First-principles data

We ran LDA on MgCuSnGeO6 (R3) and found that its near-Fermi-level density of states (DOS, window half-width ≈ 0.2 eV) is 0.405 states/eV per atom, its spin polarisation in the vicinity of the Fermi level is -100 % and its maximum spin magnetic moment on a single atom is 0.614 μ_B.